Simulation summary

gas-to-solid reaction forming one ZrSi₂(s) from ZrCl₄(g) and 2 SiH₄(g), with 2 H₂(g) and 4 HCl(g) as by-products
functional: optB88-vdW//rev-vdW-DF2
remark: this method missed its lab check, putting depositions too far uphill
ZPE-uncorrected reaction energy (electronic energies only): 3.66 eV
ΔG at 200 °C with each gas at 1 bar: 1.99 eV
ΔG at 300 °C with each gas at 1 bar: 1.66 eV
ΔG at 400 °C with each gas at 1 bar: 1.33 eV

gas-to-solid reaction forming one HfSi₂(s) from HfBr₄(g) and 4 SiH₄(g), with 2 SiBr₂(g) and 8 H₂(g) as by-products
functional: r²SCAN+rVV10//rev-vdW-DF2
remark: this method missed its lab check, putting depositions too far uphill
ZPE-uncorrected reaction energy (electronic energies only): 3.85 eV
ΔG at 200 °C with each gas at 1 bar: 0.80 eV
ΔG at 300 °C with each gas at 1 bar: 0.23 eV
ΔG at 400 °C with each gas at 1 bar: -0.35 eV

the reaction W(C6H6)2(g) + 6 H2O(g) → W(s) + C6H6(g) + 6 CO(g) + 9 H2(g)
functional: RPBE//rev-vdW-DF2
remark: this method missed its lab check, putting depositions too far uphill
ZPE-uncorrected reaction energy (electronic energies only): 6.43 eV
ΔG at 200 °C with each gas at 1 bar: -1.30 eV
ΔG at 300 °C with each gas at 1 bar: -2.51 eV
ΔG at 400 °C with each gas at 1 bar: -3.75 eV

reaction NiCp2(g) + 20 N2O(g) → Ni(s) + 10 CO2(g) + 5 H2(g) + 20 N2(g)
functional: RPBE//rev-vdW-DF2
remark: this method missed its lab check, putting depositions too far uphill
ZPE-uncorrected reaction energy (electronic energies only): -48.87 eV
ΔG at 200 °C with each gas at 1 bar: -59.88 eV
ΔG at 300 °C with each gas at 1 bar: -61.83 eV
ΔG at 400 °C with each gas at 1 bar: -63.82 eV

the reaction Ir(hfac)(CO)2(g) + 5/2 O3(g) → Ir(s) + CF3CHO(g) + 3/2 CF2O(g) + 1/2 CO2(g) + 3 CO(g) + 5/2 O2(g), hfac: hexafluoroacetylacetonate
functional: RPBE//rev-vdW-DF2
remark: this method missed its lab check, putting depositions too far uphill
ZPE-uncorrected reaction energy (electronic energies only): -6.21 eV
ΔG at 200 °C with each gas at 1 bar: -10.32 eV
ΔG at 300 °C with each gas at 1 bar: -11.12 eV
ΔG at 400 °C with each gas at 1 bar: -11.91 eV

reaction HfCpCl3(g) + 5/9 Si3H8(g) → HfSi(s) + 5/9 CpH(g) + 2/3 SiCl2(g) + 10/9 C2H4(g) + 5/3 HCl(g)
functional: optB88-vdW//rev-vdW-DF2
remark: this method missed its lab check, putting depositions too far uphill
ZPE-uncorrected reaction energy (electronic energies only): 3.80 eV
ΔG at 200 °C with each gas at 1 bar: 2.33 eV
ΔG at 300 °C with each gas at 1 bar: 2.02 eV
ΔG at 400 °C with each gas at 1 bar: 1.71 eV

reaction Rh(hfac)(CO)2(g) + 1/2 CH3OH(g) → Rh(s) + 1/2 Hhfac(g) + CF3CHO(g) + 1/4 C2H4(g) + 5/2 CO(g), Hhfac: hexafluoroacetylacetone (enol), hfac: hexafluoroacetylacetonate
functional: RPBE//rev-vdW-DF2
remark: this method missed its lab check, putting depositions too far uphill
ZPE-uncorrected reaction energy (electronic energies only): 2.20 eV
ΔG at 200 °C with each gas at 1 bar: -0.12 eV
ΔG at 300 °C with each gas at 1 bar: -0.56 eV
ΔG at 400 °C with each gas at 1 bar: -0.99 eV

the reaction Sc(Me-amd)3(g) + 1/3 Si3H8(g) → ScSi(s) + 3 C2H4(g) + 6 HCN(g) + 35/6 H2(g), Me-amd: N,N'-dimethylacetamidinate
functional: r²SCAN+rVV10//rev-vdW-DF2
remark: this method missed its lab check, putting depositions too far uphill
ZPE-uncorrected reaction energy (electronic energies only): 15.76 eV
ΔG at 200 °C with each gas at 1 bar: 5.00 eV
ΔG at 300 °C with each gas at 1 bar: 3.11 eV
ΔG at 400 °C with each gas at 1 bar: 1.22 eV

reaction Co(Me-amd)2(g) + 1/2 (CH3)2NNH2(g) → Co(s) + 9/2 C2H4(g) + 11/6 N2(g) + 4/3 NH3(g), Me-amd: N,N'-dimethylacetamidinate
functional: rev-vdW-DF2
remark: this method missed its lab check, putting depositions too far uphill
ZPE-uncorrected reaction energy (electronic energies only): 1.35 eV
ΔG at 200 °C with each gas at 1 bar: -3.42 eV
ΔG at 300 °C with each gas at 1 bar: -4.31 eV
ΔG at 400 °C with each gas at 1 bar: -5.18 eV

Ti₅Si₃ deposition via 5 TiCl₄(g) + 13 SiH₃CH₃(g) → Ti₅Si₃(s) + 10 SiCl₂(g) + 13 H₂(g) + 13 CH₄(g)
functional: RPBE//rev-vdW-DF2
remark: this method missed its lab check, putting depositions too far uphill
ZPE-uncorrected reaction energy (electronic energies only): 12.26 eV
ΔG at 200 °C with each gas at 1 bar: 1.73 eV
ΔG at 300 °C with each gas at 1 bar: -0.40 eV
ΔG at 400 °C with each gas at 1 bar: -2.52 eV

reaction Ni(Me-amd)2(g) + Si2H6(g) → NiSi2(s) + 2 HMe-amd(g) + 2 H2(g), HMe-amd: N,N'-dimethylacetamidine, Me-amd: N,N'-dimethylacetamidinate
functional: rev-vdW-DF2
remark: this method missed its lab check, putting depositions too far uphill
ZPE-uncorrected reaction energy (electronic energies only): -2.89 eV
ΔG at 200 °C with each gas at 1 bar: -3.81 eV
ΔG at 300 °C with each gas at 1 bar: -4.02 eV
ΔG at 400 °C with each gas at 1 bar: -4.23 eV

the reaction 2 Co(acac)3(g) + 11 SiCl4(g) → Co2Si(s) + 10 SiCl2(g) + 9 C2H2(g) + 12 CO(g) + 24 HCl(g), acac: acetylacetonate
functional: r²SCAN+rVV10//rev-vdW-DF2
remark: this method missed its lab check, putting depositions too far uphill
ZPE-uncorrected reaction energy (electronic energies only): 81.84 eV
ΔG at 200 °C with each gas at 1 bar: 45.11 eV
ΔG at 300 °C with each gas at 1 bar: 38.44 eV
ΔG at 400 °C with each gas at 1 bar: 31.78 eV

reaction 2 Cu(s) + Cu(P(CH3)3)Cp(g) → Cu3P(s) + 9/2 C(s) + 7/2 CH4(g)
functional: RPBE//rev-vdW-DF2
remark: this method missed its lab check, putting depositions too far uphill
ZPE-uncorrected reaction energy (electronic energies only): -2.76 eV
ΔG at 200 °C with each gas at 1 bar: -4.25 eV
ΔG at 300 °C with each gas at 1 bar: -4.53 eV
ΔG at 400 °C with each gas at 1 bar: -4.79 eV

the reaction 2 Co(s) + SiH4(g) → Co2Si(s) + 2 H2(g)
functional: RPBE//rev-vdW-DF2
remark: not checked against measurements
ZPE-uncorrected reaction energy (electronic energies only): -1.20 eV
ΔG at 200 °C with each gas at 1 bar: -1.69 eV
ΔG at 300 °C with each gas at 1 bar: -1.78 eV
ΔG at 400 °C with each gas at 1 bar: -1.87 eV

the reaction MoI4(g) + 2 Si2H6(g) → MoSi2(s) + 2 SiI2(g) + 6 H2(g)
functional: r²SCAN+rVV10//rev-vdW-DF2
remark: this method missed its lab check, putting depositions too far uphill
ZPE-uncorrected reaction energy (electronic energies only): -0.37 eV
ΔG at 200 °C with each gas at 1 bar: -3.25 eV
ΔG at 300 °C with each gas at 1 bar: -3.78 eV
ΔG at 400 °C with each gas at 1 bar: -4.33 eV

reaction 8/3 CoAl(s) + Co(tmeda)Cl2(g) → 2 AlN(s) + 11/3 Co(s) + 2 C(s) + 1/3 [AlCl3]2(g) + 4 CH4(g), tmeda: tetramethylethylenediamine
functional: rev-vdW-DF2
remark: this method missed its lab check, putting depositions too far uphill
ZPE-uncorrected reaction energy (electronic energies only): -6.90 eV
ΔG at 200 °C with each gas at 1 bar: -9.40 eV
ΔG at 300 °C with each gas at 1 bar: -9.83 eV
ΔG at 400 °C with each gas at 1 bar: -10.26 eV

reaction 2 Ni(iPr-dad)2(g) + SiCl4(g) → Ni2Si(s) + 2 iPr-dad(g) + 6 C2H4(g) + 4 HCN(g) + 4 HCl(g), iPr-dad: 1,4-diisopropyl-1,4-diazabutadiene
functional: rev-vdW-DF2
remark: this method missed its lab check, putting depositions too far uphill
ZPE-uncorrected reaction energy (electronic energies only): 13.38 eV
ΔG at 200 °C with each gas at 1 bar: 1.70 eV
ΔG at 300 °C with each gas at 1 bar: -0.46 eV
ΔG at 400 °C with each gas at 1 bar: -2.60 eV

reaction Cu(hfac)2(g) + N2H4(g) → Cu(s) + 2 Hhfac(g) + NHNH(g), Hhfac: hexafluoroacetylacetone (enol), hfac: hexafluoroacetylacetonate
functional: r²SCAN+rVV10//rev-vdW-DF2
remark: this method missed its lab check, putting depositions too far uphill
ZPE-uncorrected reaction energy (electronic energies only): 0.74 eV
ΔG at 200 °C with each gas at 1 bar: -0.29 eV
ΔG at 300 °C with each gas at 1 bar: -0.48 eV
ΔG at 400 °C with each gas at 1 bar: -0.66 eV

reaction Co(CO)3(NO)(g) + 2 SiH4(g) → CoSi2(s) + 3 CO(g) + 3 H2(g) + 1/2 N2(g) + H2O(g)
functional: optB88-vdW//rev-vdW-DF2
remark: this method missed its lab check, putting depositions too far uphill
ZPE-uncorrected reaction energy (electronic energies only): -1.04 eV
ΔG at 200 °C with each gas at 1 bar: -3.78 eV
ΔG at 300 °C with each gas at 1 bar: -4.32 eV
ΔG at 400 °C with each gas at 1 bar: -4.86 eV

reaction Ru(acac)2(CO)2(g) + 2 Al(CH3)3(g) → Ru(s) + 2 Al(acac)(CH3)2(g) + CH3CCH(g) + HCHO(g) + 1/2 O2(g), acac: acetylacetonate
functional: rev-vdW-DF2
remark: this method missed its lab check, putting depositions too far uphill
ZPE-uncorrected reaction energy (electronic energies only): 0.52 eV
ΔG at 200 °C with each gas at 1 bar: -0.41 eV
ΔG at 300 °C with each gas at 1 bar: -0.59 eV
ΔG at 400 °C with each gas at 1 bar: -0.77 eV

reaction Co(iPr-dad)2(g) + SiH3N(CH3)2(g) → CoSi(s) + iPr-dad(g) + CH3CH(CH3)NCCHNC(CH3)CH3(g) + CH3NCH2(g) + 3 H2(g), iPr-dad: 1,4-diisopropyl-1,4-diazabutadiene
functional: RPBE//rev-vdW-DF2
remark: this method missed its lab check, putting depositions too far uphill
ZPE-uncorrected reaction energy (electronic energies only): 1.09 eV
ΔG at 200 °C with each gas at 1 bar: -2.26 eV
ΔG at 300 °C with each gas at 1 bar: -2.85 eV
ΔG at 400 °C with each gas at 1 bar: -3.44 eV

reaction 0.3617 W(s) + H2O(g) → 0.02128 W17O47(s) + H2(g)
functional: RPBE//rev-vdW-DF2
remark: not checked against measurements
ZPE-uncorrected reaction energy (electronic energies only): -0.35 eV
ΔG at 200 °C with each gas at 1 bar: -0.33 eV
ΔG at 300 °C with each gas at 1 bar: -0.29 eV
ΔG at 400 °C with each gas at 1 bar: -0.26 eV

reaction Al(CH3CH(CH2)CH3)3(g) + RuCp2(g) → RuAl(s) + 23/8 CH3C(CH2)CH3(g) + 7/2 CH3CCH(g)
functional: optB88-vdW//rev-vdW-DF2
remark: this method missed its lab check, putting depositions too far uphill
ZPE-uncorrected reaction energy (electronic energies only): 5.26 eV
ΔG at 200 °C with each gas at 1 bar: 1.01 eV
ΔG at 300 °C with each gas at 1 bar: 0.20 eV
ΔG at 400 °C with each gas at 1 bar: -0.60 eV

reaction Cu(P(CH3)3)Cp(g) + 2 AlH3(N(CH3)3)(g) → CuAl(s) + AlCp(g) + 2 N(CH3)3(g) + P(CH3)3(g) + 3 H2(g)
functional: optB88-vdW//rev-vdW-DF2
remark: this method missed its lab check, putting depositions too far uphill
ZPE-uncorrected reaction energy (electronic energies only): 0.23 eV
ΔG at 200 °C with each gas at 1 bar: -2.26 eV
ΔG at 300 °C with each gas at 1 bar: -2.73 eV
ΔG at 400 °C with each gas at 1 bar: -3.21 eV

reaction Pt(acac)2(g) + 8 O2(g) → Pt(s) + 10 CO2(g) + 7 H2(g), acac: acetylacetonate
functional: RPBE//rev-vdW-DF2
remark: this method missed its lab check, putting depositions too far uphill
ZPE-uncorrected reaction energy (electronic energies only): -31.35 eV
ΔG at 200 °C with each gas at 1 bar: -37.05 eV
ΔG at 300 °C with each gas at 1 bar: -37.99 eV
ΔG at 400 °C with each gas at 1 bar: -38.96 eV

reaction Ni(EtCp)2(g) + 1/3 Si3H8(g) → NiSi(s) + 2 cyclo[C(CHCH3)CHCHCHCH](g) + 7/3 H2(g)
functional: RPBE//rev-vdW-DF2
remark: this method missed its lab check, putting depositions too far uphill
ZPE-uncorrected reaction energy (electronic energies only): 0.06 eV
ΔG at 200 °C with each gas at 1 bar: -2.12 eV
ΔG at 300 °C with each gas at 1 bar: -2.50 eV
ΔG at 400 °C with each gas at 1 bar: -2.88 eV

reaction 1/14 Mo5Si3(s) + SiH2I2(g) → 5/14 MoSi2(s) + 1/2 SiI4(g) + H2(g)
functional: RPBE//rev-vdW-DF2
remark: not checked against measurements
ZPE-uncorrected reaction energy (electronic energies only): -0.21 eV
ΔG at 200 °C with each gas at 1 bar: -0.38 eV
ΔG at 300 °C with each gas at 1 bar: -0.40 eV
ΔG at 400 °C with each gas at 1 bar: -0.43 eV